Calculated properties

| Compound | Symmetry | Case | Method | Remark | Result |
|---|---|---|---|---|---|
| cubic zirconium nitride (ZrN) | Fm-3m | Mg on Zr's site at the coherent twin boundary through the cations on (111) | r2SCAN | not checked against measurements; the reference site may not be converged | segregation energy (on the site nearest the fault plane, negative if bound) 1.054 eV; segregation energy (on the lowest site near the fault, negative if bound) -0.049 eV; change in the fault energy per 1% of sites (estimated for a dilute random solution) 14.7 mJ/m² |
| unmodified gold (111) | - | ordered monolayer of the thiol C8H18S (R-SH → RS* + ½ H2, R = octyl), 3.92 molecules/nm², 2 per cell | optB88-vdW on rev-vdW-DF2 geometries | not checked against measurements; without the metal adatoms that real thiolates bind; without the herringbone reconstruction | reaction energy per molecule (from the uncoated surface and the gas, negative if favourable) -1.37 eV |
| InGaZnO$_4$ (amorphous, low density, 5.24 g/cm³) | - | O atom (neighbours Ga at 1.94 Å (which has 5 O), Zn at 1.95 Å (4 O), In at 2.21 Å (5 O), In at 2.33 Å (4 O); 4.62 Å from the defect) at an O vacancy holding two H (charge +1; as one H on metal and a hydroxyl; the missing O was bonded to 1 In, 1 Ga and 1 Zn; nearest metals Ga at 1.7 Å, Zn at 2.0 Å, Zn at 2.9 Å, In at 3.0 Å and In at 3.6 Å) | LAK on r2SCAN geometries | a learned potential made the glass | net s spin on the atom (in its PAW sphere) 0.007 electrons; net p spin on the atom (in its PAW sphere) 0.045 electrons |
| silicon (Si) | - | Re in an interstitial position, charge 0, spin 1/2, about D2 symmetry, nucleus: Si with 4 Si at 2.32 to 2.39 Å and 1 Re at 2.45 Å, 2.45 Å from the atom with the most spin, mean of 4 alike | r2SCAN on HSE06 geometries | sensitive to the k-mesh; the isotropic part lacks core polarization | isotropic ²⁹Si hyperfine coupling a -14.9 MHz; axial ²⁹Si hyperfine coupling b (A∥ = a + 2b) -9.88 MHz |
| C2H6 adsorbed on AlN(0001), with NH2 on three in four of the top Al atoms and NH3 on the rest | - | coverage 1.00 per nm², intact | r2SCAN+rVV10 | the slab has an unscreened polarization field | shortest nonbonded distance from adsorbate H to surface H 2.31 Å; largest change in C-H bond length on adsorption 0.001 Å; largest change in C-C bond length on adsorption 0.000 Å |
| aqueous cleavage of the Si-N bond of Si(NH2)3-NHSiH3 (a cluster model of silicon nitride) by NH2OH (by its O) | - | plus 3 explicit H2O, etchant conc. 1 M, proceeding associatively | LC-ωPBE-D3(BJ)/SMD//B3LYP-D4 | this method missed its lab check; ωB97M-V's Si-N barriers are far below those from measured etch rates | Gibbs energy barrier at 25 °C (largest rise from the reactants or any minimum reached first) 66.6 kJ/mol; log10 of the Eyring rate per bond in s⁻¹ (25 °C, 1 mol/L of etchant) 1.1 |
| hexagonal ruthenium (Ru) | P6$_3$/mmc | close-packed steps (A and B in turn) on the (0001) surface, unreconstructed, monatomic height | r2SCAN+rVV10 on rescaled PBEsol geometries | this method missed its lab check; not converged with the slab's thickness or the k-mesh | step formation energy per length (extrapolated to an isolated step from terraces 4.7 to 14.0 Å wide) 227.1 meV/Å |
| Al(CH$_3$)F_ad → Al(CH$_3$)_ad + F_ad on Al-terminated γ-TiAl (110) | - | - | optB88-vdW//rev-vdW-DF2 | the same calculation in rev-vdW-DF2 missed its lab check | activation barrier from the adsorbed reactant 0.42 eV |
| Si2ON2 | Cmc21 | P on O's site, with the pure elements as reservoirs | rev-vdW-DF2 with HSE06 band edges | not converged with the cell's size; not checked against measurements | formation energy with Fermi level in mid gap 6.30 eV; most stable charge with Fermi level in mid gap -1 e |
| the reaction Ta(CH3)* → Ta* + CH3* on Si-terminated TaSi2(10-12) | - | - | harmonic transition-state theory on rev-vdW-DF2 | this method missed its lab check on barriers; an earlier saddle may be higher; no saddle, and the path may rise further | log10 of the forward rate constant in s⁻¹ (200 °C) 6.6; log10 of the forward rate constant in s⁻¹ (300 °C) 7.5; log10 of the forward rate constant in s⁻¹ (400 °C) 8.1; log10 of the backward rate constant in s⁻¹ (300 °C, per site at unit coverages) 13.0 |
| H_i near the interface of Al$_{0.5}$Ga$_{0.5}$N grown pseudomorphically on GaN(0001) | - | 2.4 Å into the Al0.5Ga0.5N from interface 1, the Ga face, (0001), of GaN against Al0.5Ga0.5N, bonded to 1 N at charge +1, bonded to 2 Al + 1 Ga at charge -1 | HSE06 | one site in one model; its depth differs with its charge; this method missed its lab check; includes rebonding | mass-weighted displacement ΔQ between the charge states (+1/-1) 8.5 amu^½ Å |
| breaking of the Si–Cl bond in SiCl$_2$(OH)-Cl by aqueous HF$_2$⁻ | - | plus 3 explicit H2O, etchant conc. 1 M, proceeding associatively | DLPNO-CCSD(T)/CBS//B3LYP-D4 plus ωB97M-V/SMD solvation | this method missed its lab check | Gibbs energy of the reactant complex relative to the separated reactants (25 °C) 24.7 kJ/mol; Gibbs energy of the first transition state relative to the separated reactants (Si-F forms and H transfer, 25 °C) 36.4 kJ/mol; Gibbs energy of the intermediate relative to the separated reactants (adduct, 25 °C) -21.1 kJ/mol; Gibbs energy of the second transition state relative to the separated reactants (Si-Cl breaks, 25 °C) -13.9 kJ/mol; Gibbs energy of the product complex relative to the separated reactants (25 °C) -74.5 kJ/mol |
| aqueous equilibrium [GeCl(OH)3] + Cl⁻ + H⁺ ⇌ [GeCl2(OH)2(H2O)] | - | - | ωB97M-V/SMD//B3LYP-D4 with 12 explicit outer waters plus a DLPNO-CCSD(T) correction found without them | not checked against measurements, and ωB97M-V/SMD's mean absolute error on binding constants is 1.8 log units | log10 of the equilibrium constant at 25 °C -3.8 |
| aqueous conversion of [CrO2(O2)(OH)]⁻ (trigonal bipyramidal, singlet, ligand bound by 2 O) to [CrO3(HO2)]⁻ (tetrahedral, singlet, ligand bound by 1 O, protonated at O) | - | balanced by liquid water; ligand, in any protonation state: peroxide | ωB97M-V/SMD//B3LYP-D4 with 12 explicit outer waters and a learned potential's vibrations | not checked against measurements; unsure by about 10 kJ/mol | standard Gibbs energy change at 25 °C 4.0 kJ/mol |
| single Cs atom on suspended single-layer 1H-MoS$_2$ with one V_S in the top face | - | - | RPBE on r2SCAN+rVV10 geometries | the same calculation in r2SCAN+rVV10 missed its lab check | binding energy (at its deepest site, against the free atom, positive if bound) 2.37 eV; energy relative to the free atom (at the transition state for passing through) 9.70 eV; energy relative to an adatom on the pristine sheet (at its deepest site) -0.99 eV; energy relative to an adatom on the pristine sheet (at the transition state for passing through) 11.08 eV |
| gas-phase dissociation TiCl3(OSiMe3)⁺ → TiCl2(OSiMe3) + Cl⁺ | - | - | ωB97M-V//ωB97X-D3(BJ) | not checked against measurements | dissociation energy at 0 K 7.11 eV |
| amorphous indium gallium zinc oxide with an atomic ratio of In:Ga:Zn = 2:1:2 | - | Zn atom (neighbours O at 1.84, 1.93, 1.97 and 2.12 Å; nearest metal In at 2.85 Å; 3.42 Å from the defect) at interstitial H (charge +1; as a hydroxyl; nearest metals In at 2.5 Å, In at 2.7 Å, In at 2.8 Å, Zn at 2.8 Å and In at 2.9 Å) | LAK on r2SCAN geometries | such values missed their lab check; a learned potential made the glass; includes a lasting rearrangement of the glass; the sign means little, as η is near 1 | quadrupole coupling C_Q of ⁶⁷Zn 27.9 MHz; field-gradient asymmetry η 0.92 |
| monoclinic HZO (HfZrO$_4$) | Pc | H in an interstitial position, polar orthorhombic phase, Hf and Zr in alternate (001) planes, charge 0, spin 1/2, about C1 symmetry, nucleus: Zr with 7 O at 2.10 to 2.29 Å and 1 H at 2.56 Å, with the most spin | HSE06 | hardly checked against measurements for such a metal; this charge is never the stable one; much of the isotropic part may be the PAW potential's error; the isotropic part is numerically unsure by about 3 MHz; the orbital term is left out, and may be large; the isotropic part lacks core polarization | isotropic ⁹¹Zr hyperfine coupling a 46.6 MHz |
| the reaction RhH(CO)2* → Rh(CO)2* + H* on Rh(111) | - | - | harmonic transition-state theory on RPBE//rev-vdW-DF2 | - | log10 of the forward rate constant in s⁻¹ (200 °C) 11.7; log10 of the forward rate constant in s⁻¹ (300 °C) 12.0; log10 of the forward rate constant in s⁻¹ (400 °C) 12.3; log10 of the backward rate constant in s⁻¹ (300 °C, per site at unit coverages) 10.9 |
| gas-phase silylation SiH2Cl2 + SiH2Cl2 → SiHCl2SiHCl2 + H2 | - | - | PW6B95-D3(BJ)//ωB97X-D3(BJ) | not checked against measurements | activation enthalpy at 298 K (from separated reactants, singlet path) 263.2 kJ/mol |
| SiHI$_3$ adsorbed on Si-terminated MnP-type RhSi(011) (axes b < a < c) | - | - | optB88-vdW//rev-vdW-DF2 | the same calculation in rev-vdW-DF2 missed its lab check; some starts fell apart, so it may be short-lived | adsorption energy (negative if bound) -0.97 eV; formation energy (against HI(g), SiH4(g) and H2(g)) -3.04 eV |
| α-quartz silica | - | Nb at the Si position | r2SCAN with HSE06 band edges | such peaks were too low in GaN; this method missed its lab check on levels | emission peak if radiative (hole capture at charge 0) 3.28 eV |
| CHOH* ⟶ COH* + H* dissociation on the mixed Ru/Si-terminated (110) facet of RuSi (CsCl type) | - | - | harmonic transition-state theory on optB88-vdW//rev-vdW-DF2 | the same calculation in rev-vdW-DF2 missed its lab check on barriers | log10 of the forward rate constant in s⁻¹ (200 °C) 6.1; log10 of the forward rate constant in s⁻¹ (300 °C) 7.2; log10 of the forward rate constant in s⁻¹ (400 °C) 8.0; log10 of the backward rate constant in s⁻¹ (300 °C, per site at unit coverages) 7.9 |
| gas-phase reaction MgH2 + H2O → MgH(OH) + H2 | - | - | PBE0-D3(BJ) | not checked against measurements | reaction enthalpy at 298 K -98.5 kJ/mol; reaction entropy at 298 K and 1 bar 4 J/(mol K) |
| AlH2Cl adsorbed on Al-terminated θ-CuAl2(001) | - | - | optB88-vdW//rev-vdW-DF2 | the same calculation in rev-vdW-DF2 missed its lab check | adsorption energy (negative if bound) -1.73 eV; formation energy (against Al(s), HCl(g) and H2(g)) -2.13 eV |
| Σ89 (13 3 0)[001] symmetric tilt grain boundary in bcc W | - | - | r2SCAN | - | radius of the largest interstitial hole, to the nearest nucleus 2.34 Å |
| a-Al$_2$O$_3$ with a surface OH coverage of 7.2 per nm² | - | reaction O-H* + WOCl4 → O-WOCl3* + HCl, surface cell area 1.11 nm² | rev-vdW-DF2//r2SCAN+rVV10 | r2SCAN+rVV10 missed its lab check on barriers; a higher saddle may lie on the way; includes a surface proton's move; one patch of a glass that a learned potential made; other bonds change too; the slab has a lower form | activation barrier (from the adsorbed state) 0.37 eV |
| the reaction MoO2Br2* → MoO2Br* + Br* on Mo(110) precovered with 10.7 Si per nm² | - | 1.12 nm² cell | RPBE//rev-vdW-DF2 | an adsorbed state may be short-lived; no saddle, as the path falls straight to the products; the top lies below the separated reactants or products | energy of the proposed path's top above the adsorbed reactant -0.19 eV |
| fluorinated m-HfO$_2$(-111) at a coverage of 18.3 F atoms nm⁻² | - | surface Hf atom (bonded to 4 F and 4 O; 2.2 Å below the adsorbate-free surface's top heavy atom) beside intact adsorbed acetic acid, adsorbate coverage of 0.76 per nm² | r2SCAN on r2SCAN+rVV10 geometries | the surface is metastable, as it has a lower form; a bond of the surface opens | Bader charge of Hf (ground state) 2.73 e; Bader charge of Hf (with the core hole, counting its charge) 2.92 e |
| gas-phase reaction Y(NMe2)3 → Y(NMe2)2 + NMe2 | - | - | CCSD(T)//PBE0-D3(BJ) | not checked against measurements | bond dissociation enthalpy at 298 K 347.4 kJ/mol |
| orthorhombic zirconium disilicide (ZrSi$_2$) | Cmcm | randomly placed Si vacancies, c = 11.8/100 per lattice site, or 18% relative to Si sites only, static ions, directional average | LDA + Kubo-Greenwood on PBEsol geometries | not checked against measurements | residual resistivity 208 μΩ cm; residual resistivity per defect concentration 18 μΩ cm per % of sites |
| gaseous GaBrI⁻ | - | singlet, anion of: bromoiodogallium | ωB97X-D3(BJ) | - | zero-point energy 0.027 eV |